r2SCAN meta-GGA run on underdense amorphous InGaZnO4 of density 5.24 g/cm³, metal with a share of the trapped electrons at an O vacancy holding one H (charge -1; with two electrons trapped on metals) (remark: such values missed their lab check, which had only other elements; a learned potential made the glass; some sites may ionize in a larger cell; some sites include a lasting rearrangement of the glass; most sites are probably less stable than at charge +1) finished: 23-site mean of the magnitude of C_Q = eQV_zz/h for In-115 where the atom in question is In = 286 MHz, min. absolute ¹¹⁵In QCC (C_Q, 23 In sites) = 132 MHz, largest ¹¹⁵In NMR quadrupolar coupling magnitude C_Q among 23 sites where the atom in question is indium = 442 MHz, 1σ width of the distribution of indium-115 quadrupolar coupling (C_Q) magnitudes over 23 In sites = 82 MHz, 12-site mean of the magnitude of C_Q = eQV_zz/h for In-115 bound to 3 O = 303 MHz, 9-site mean of the magnitude of C_Q = eQV_zz/h for In-115 bound to 4 O = 277 MHz
r2SCAN + T-matrix and Boltzmann transport run on indium monoarsenide (InAs), zinc-on-indium substitution (Zn(In)), charge -1, no free-carrier scattering (remark: this method missed its lab check on dopants that give free carriers; the defect's scattering is probably a little low; the change in the bonds probably reaches beyond the atoms calculated; the host's gap nearly or wholly closes in this functional) finished: lattice heat conductivity for 1 × 10¹⁷ defects per cubic centimetre at room temperature = 24.2 W m-1 K-1, lattice thermal conductivity at room temperature for a defect concentration of 1 × 10¹⁸ cm⁻³ = 24.1 W m-1 K-1, κ_L at room temperature with 1 × 10¹⁹ defects/cm³ = 23.7 W m-1 K-1, 300 K lattice thermal conductivity at a defect density of 1E20 cm-3 = 20.4 W m-1 K-1, phonon thermal conductivity at room temperature and a defect density of 1 × 10²¹ cm⁻³ = 12.1 W m-1 K-1
rev-vdW-DF2 run on cyclo[CH(SiCl2)CHCHCHCH]* → cyclo[CH(SiCl)CHCHCHCH]* + Cl* on Ni/Si-terminated NiSi(111) (remark: not checked against measurements) finished: ΔE_rxn (species adsorbed separately) = -0.25 eV
r2SCAN meta-GGA run on In-Ga-Zn oxide (amorphous, 3:1:2 metal atomic ratio), In atom (bonded to 6 O at 2.09 to 2.26 Å), defect-free, quenched sample 2 (remark: such values missed their lab check, which had only other elements; a learned potential made the glass; the sign means little, as η is near 1) finished: C_Q (e²qQ/h) of ¹¹⁵In = 122 MHz, asymmetry parameter η of the electric field gradient tensor = 0.95
detailed balance with unit sticking on r2SCAN+rVV10//rev-vdW-DF2 run on CF2CCHCCF adsorbed on Al-terminated θ-CuAl2(001) (remark: the same calculation in rev-vdW-DF2 missed its lab check on binding energies) finished: log10 of the desorption rate constant in s⁻¹ at 200 °C = -30.5, log10 of the desorption rate constant in s⁻¹ at 300 °C = -21.7, log10 of the desorption rate constant in s⁻¹ at 400 °C = -15.6
transition-state theory on rev-vdW-DF2//r2SCAN+rVV10 run on model native oxide of Mo: a-MoO3, 4.1 OH nm⁻², reaction Ru(tmm)(CO)3 → Ru(tmm)(CO)2* + CO (Ru(tmm)(CO)3 = tricarbonyl(trimethylenemethane)ruthenium) at a full inhibitor layer of acetic acid (bound by AcOH + OH* → C2H3O2* + H2O; 4.1 per nm²), 1.46 nm² cell, gas at 10 Pa (remark: not checked against measurements; from a constrained structure, not a true saddle; one patch of a glass that a learned potential made; the reference layer relaxed to a lower form; with estimated vibrations) finished: log10 of the fraction of impinging molecules that react at 250 °C = -16.8
PBEsol + Boltzmann transport with a constant relaxation time run on ordered PtCd0.5Zn0.5 [P4/mmm, No. 123], r2SCAN structure (remark: the same calculation in r2SCAN missed its lab check on Hall coefficients for a constant mean free path) finished: 295 K ordinary Hall coeff. (low field, B along a, − for electrons, + for holes) = 0.149 ×10⁻¹⁰ m³/C, normal Hall coefficient at 295 K in a weak magnetic field parallel to c (negative for n-type conduction) = 1.39 ×10⁻¹⁰ m³/C, 295 K ordinary Hall coeff. (low field, avg. over directions, − for electrons, + for holes) = 0.562 ×10⁻¹⁰ m³/C
ωB97M-V//ωB97X-D3(BJ) run on gaseous MoS, name: molybdenum monosulfide finished: ΔE_relax (anion, neutral geometry → anion geometry) = -0.10 eV
BEEF-vdW on rescaled rev-vdW-DF2 geometries run on atomic oxygen adsorbed on the aluminum-terminated (110) surface of Al3Ti, 1.4 O atoms/nm², most stable site (remark: the same calculation in rev-vdW-DF2 missed its lab check on pure metals) finished: O adsorption energy E_ads referenced to gas-phase H2O minus H2 (negative values are exothermic) = -1.88 eV
ωB97M-V//ωB97X-D3(BJ) run on gas-phase dissociative electron attachment e⁻ + Mg(NHMe)2 → Mg(NHMe) + NHMe⁻ (remark: not checked against measurements) finished: 0 K thermochemical limit for the reaction = 2.84 eV
rev-vdW-DF2 run on α-cristobalite SiO2(101) (4.9 single silanols/nm²), ordered monolayer of the silanetriol C2H8O3Si (O-H* + R-Si(OH)3 → O-Si(OH)2R* + H2O, R = ethyl), 2.45 molecules per nm², 1 per cell (remark: the silanes aren't cross-linked) finished: mean number of surface anchoring bonds = 1 per molecule, adsorbate–surface Si–O bond length = 1.65 angstrom
r2SCAN meta-GGA run on F-43m 3C-SiC with As impurities filling 6.25% of the C sites (N_As = 3.0×10²¹ cm⁻³), periodic array of neutral dopants, at the undoped r2SCAN lattice, no spin-orbit coupling (remark: the same calculation in HSE06 missed its lab check; the Fermi level is uncertain) finished: height of the Fermi level above the valence band top = 2.199 eV
r2SCAN meta-GGA run on CSL Σ=3 asymmetric tilt boundary in fcc Al, with (7 7 -11) of one grain facing (-5 -5 13) of the other and a common [1-10] tilt axis (remark: this method missed its lab check) finished: grain boundary energy (γ_gb) = 0.517 J m-2, interface excess volume per area = 0.34 angstrom
r2SCAN + SOC run on B2IrMo2 [Pnnm, No. 58], r2SCAN structure, axes c < a < b finished: G/A (ballistic) across (111) = 0.429 ×10¹⁵ S/m²
a mean-field microkinetic model on optB88-vdW//rev-vdW-DF2 (worse than guessing on published processes) run on thermal RhSi ALD (pulse order: RhF6 → SiH4 → H2, substrate: Si-terminated RhSi(011), prototype: MnP, axes: b < a < c), doses: 10 Pa for 2 s then 100 Pa for 10 s then 100 Pa for 10 s, with 5 s purges (remark: this model missed its lab check; some by-products' volatility is assumed; saturation is unsure, as dense layers rebuild the surface; self-limited growth; the amount may depend on the film's assumed reach) finished: net growth per cycle (GPC) of Rh at 100 °C = 7.7 atoms/nm², net growth per cycle (GPC) of Si at 100 °C = 10 atoms/nm², net growth per cycle (GPC) of Rh at 200 °C = 10 atoms/nm², net growth per cycle (GPC) of Si at 200 °C = 14 atoms/nm², net growth per cycle (GPC) of Rh at 300 °C = 12 atoms/nm², net growth per cycle (GPC) of Si at 300 °C = 15 atoms/nm²
r2SCAN+rVV10 run on non-crystalline HfO2 with 6.7 surface OH groups per square nanometer, MoCl5 adsorbed on a full inhibitor layer of ethanol (bound by EtOH + OH* → C2H5O* + H2O; 5.9 per nm²), less one molecule per cell,, 1.19 nm² cell (remark: not checked against measurements; its electronic state is in doubt; one patch of a glass that a learned potential made; the adsorbed precursor has a lower state, perhaps behind a barrier) finished: molecular adsorption energy (negative if bound) = -0.70 eV
transition-state theory with Eckart tunneling on r2SCAN-D4//ωB97X-D3(BJ) run on gas-phase abstraction Ni(tmeda)Cl2 + CH3 → Ni(CH3N(CH3)CH2CHN(CH3)CH3)Cl2 + CH4, tmeda: tetramethylethylenediamine (remark: not checked against measurements; spin-contaminated) finished: log10 of the high-pressure-limit rate constant (cm³ molecule⁻¹ s⁻¹) at 100 °C = -16.0, log10 of the high-pressure-limit rate constant (cm³ molecule⁻¹ s⁻¹) at 200 °C = -15.6, log10 of the high-pressure-limit rate constant (cm³ molecule⁻¹ s⁻¹) at 300 °C = -15.2, log10 of the high-pressure-limit rate constant (cm³ molecule⁻¹ s⁻¹) at 400 °C = -14.9
optB88-vdW//r2SCAN+rVV10 run on Cu native-oxide surrogate, Cu2O(100) with 5.6 bridging OH per square nanometer, bis(cyclopentadienyl)cobalt adsorbed, 1.43 nm² cell (remark: not checked against measurements) finished: molecular adsorption energy (negative if bound) = -0.81 eV
r2SCAN+rVV10 run on clean (110) surface of molybdenum, reaction HCOOH → O2CH* + H* (by O-H scission), 1.12 nm² cell (remark: not checked against measurements) finished: energy change from isolated reactants to adsorbed products, surface annealed = -3.20 eV
ωB97M-V/SMD//B3LYP-D4 run on aqueous cleavage of the Si-Cl bond of Si(OSiH3)(OH)2-Cl (a cluster model of SiO2 with leftover Cl) by F⁻, 3 further explicit waters, etchant at 1 mol/L, associative path (remark: this method missed its lab check) finished: gas-phase electronic contribution to the activation free energy at 25 °C = -123.1 kJ/mol, continuum solvation contribution to ΔG‡ at 25 °C = 72.0 kJ/mol, ΔZPVE term in ΔG‡ (25 °C) = 13.7 kJ/mol, thermal enthalpy contribution to the Gibbs free energy of activation at 25 °C = -5.2 kJ/mol, entropy correction (-TΔS) to the Gibbs activation energy at 25 °C = 66.1 kJ/mol
ωB97M-V//ωB97X-D3(BJ) run on gaseous Zr(vinyl)3, name: trivinylzirconium (remark: not checked against measurements) finished: adiabatic ionisation energy to the rearranged cation = 5.68 eV
DD-PBE0 on HSE06 geometries run on gallium mononitride (GaN), interstitial nitrogen (N(i)), charge 0, spin 1/2, about Cs symmetry, nucleus: Ga with 4 N at 1.97 to 2.07 Å, 3.41 Å from the atom with the most spin finished: C_Q(⁶⁹Ga) = 16.8 MHz, net unpaired spin inside the atomic Voronoi polyhedron = -0.002 electrons
r2SCAN+rVV10 run on Al0.75Sc0.25N, layered hexagonal, buckling suppressed by constraint, In dopant on 2.08% of cation sites, stress-free, one quasi-random Al35Sc12InN48 cell finished: effective number of nearest neighbors of N = 4.6, mean bond length around N = 2.000 angstrom
PBE0-D3(BJ)//ωB97X-D3(BJ) run on oxidative addition Pt(CH3)2(g) + N2H4(g) → Pt(CH3)2(NH2)2(g) (remark: the same calculation in ωB97M-V missed its lab check on transition metals' reaction enthalpies) finished: enthalpy of reaction at 298 K = -112.0 kJ/mol